Calculated properties

HSE06 predicts that a copper atom occupying a nickel lattice site in cubic Rh$_{7}$Ni (Fm-3m, No. 225) (substituted fraction x = 1/4) has a density of states within about 0.4 eV of the Fermi level of 0.789 states/eV per atom, a spin polarisation near the Fermi level of -12.87 %, a net spin moment of the cell of 10.55 μB and a largest spin moment on one atom of 1.361 μB.
HSE06 predicts that a copper atom occupying a gold lattice site in tetragonal Nb$_{2}$Ru$_{2}$Au (P4/mbm, No. 127) (substituted fraction x = 1/6) has a density of states within about 0.4 eV of the Fermi level of 0.447 states/eV per atom.
HSE06 predicts that Se substituting for As (next to 1 Al and 3 Ga) in Ga2Al4N3As3 (P3m1) (1 in 9) has a density of states within about 0.4 eV of the Fermi level of 0.090 states/eV per atom.
PBEsol predicts that a lithium atom occupying a copper lattice site (next to 8 Cu and 4 Rh) in tetragonal RhNiCu$_{6}$ (P4/mmm, No. 123) (substituted fraction x = 1/24) has a density of states within about 0.4 eV of the Fermi level of 0.785 states/eV per atom.
HSEsol predicts that a neutral hydrogen interstitial in triclinic ordered Ta$_{0.5}$Nb$_{0.5}$C (P-1, No. 2) (supercell size: 32 atoms) has a density of states within about 0.4 eV of the Fermi level of 0.260 states/eV per atom.
r2SCAN+rVV10 gives a zinc atom occupying a nickel lattice site in rhombohedral Mg$_{2}$Ni$_{3}$As (R-3m, No. 166) (substituted fraction x = 1/12) a density of states within about 0.4 eV of the Fermi level of 0.467 states/eV per atom.
MS1 gives Pd substituting for In in Nb3In (Pm-3n) (1 in 8) a density of states within about 0.4 eV of the Fermi level of 1.198 states/eV per atom.
r²SCAN gives a titanium atom occupying a scandium lattice site in orthorhombic Mg$_{2}$ScPd (Cmcm, No. 63) (substituted fraction x = 1/6) a density of states within about 0.4 eV of the Fermi level of 0.660 states/eV per atom.
r2SCAN+rVV10 gives hexagonal MnNi$_{6}$Zn (P-6m2, No. 187) a density of states within about 0.4 eV of the Fermi level of 0.719 states/eV per atom, a spin polarisation near the Fermi level of -47.27 % and a largest spin moment on one atom of 3.607 μB.
PBEsol gives tetragonal ordered Pb$_{3}$CdTe$_{0.5}$S$_{0.5}$Se$_{3}$ (I4mm, No. 107) a density of states within about 0.4 eV of the Fermi level of 0.094 states/eV per atom.
HSE06 predicts that tetragonal CaMgLaAg (P4mm, No. 99) has a density of states within about 0.4 eV of the Fermi level of 0.670 states/eV per atom.
LDA predicts that a gallium atom occupying an indium lattice site in cubic AgInSn (F-43m, No. 216) (substituted fraction x = 1/8) (remark: doubtful) has a density of states within about 0.4 eV of the Fermi level of 0.362 states/eV per atom.
optB88-vdW gives a zinc atom occupying an indium lattice site (next to 2 In and 10 Ir) in orthorhombic Ir$_{5}$In$_{3}$ (Cmmm, No. 65) (16.7% Zn substitution) a density of states within about 0.4 eV of the Fermi level of 0.987 states/eV per atom.
BEEF-vdW gives a nitrogen atom occupying an oxygen lattice site in infinite-layer CaCuO$_{2}$ (substituted fraction x = 1/16) a density of states within about 0.4 eV of the Fermi level of 0.321 states/eV per atom.
MS-B86bl predicts that TiNb3 (P4/mmm) has a density of states within about 0.4 eV of the Fermi level of 1.528 states/eV per atom.
optB88-vdW gives monoclinic Zr$_{6}$C$_{5}$ (C2/m, No. 12) a density of states within about 0.4 eV of the Fermi level of 0.293 states/eV per atom.
PBEsol predicts that a sodium atom occupying a calcium lattice site (site 2 of 3) in orthorhombic Ca$_{5}$AuSi$_{2}$ (Fmmm, No. 69) (substituted fraction x = 1/20) has a density of states within about 0.4 eV of the Fermi level of 0.584 states/eV per atom.
PBEsol gives a palladium atom occupying a platinum lattice site (site 1 of 2) in tetragonal RhPt$_{3}$ (P4/mmm, No. 123) (+2.4% biaxial strain in the (001) plane, 1/24 doping) a density of states within about 0.4 eV of the Fermi level of 1.603 states/eV per atom.
r²SCAN gives a neutral Al vacancy (site 4 of 4) in Sc3HfAl8 (Cm) (36-atom cell) a density of states within about 0.4 eV of the Fermi level of 0.549 states/eV per atom.
LDA gives orthorhombic ScCo$_{4}$Al$_{8}$ (Immm, No. 71) a density of states within about 0.4 eV of the Fermi level of 0.714 states/eV per atom.
LDA predicts that a gold atom occupying a zinc lattice site in hexagonal LaZnSi (P-6m2, No. 187) (substituted fraction x = 1/8) has a density of states within about 0.4 eV of the Fermi level of 0.667 states/eV per atom.
PBEsol gives orthorhombic MnFe$_{3}$Co$_{4}$Ni$_{8}$ (Pmm2, No. 25) a density of states within about 0.4 eV of the Fermi level of 0.963 states/eV per atom, a spin polarisation near the Fermi level of -23.75 % and a largest spin moment on one atom of 3.067 μB.
N12 gives a germanium atom occupying an aluminum lattice site (next to 2 Al) in triclinic Y$_{3}$CuAl$_{3}$ (P-1, No. 2) (substituted fraction x = 1/12) a density of states within about 0.4 eV of the Fermi level of 0.814 states/eV per atom.
HSEsol predicts that δ′-dititanium nitride has a density of states within about 0.4 eV of the Fermi level of 0.292 states/eV per atom.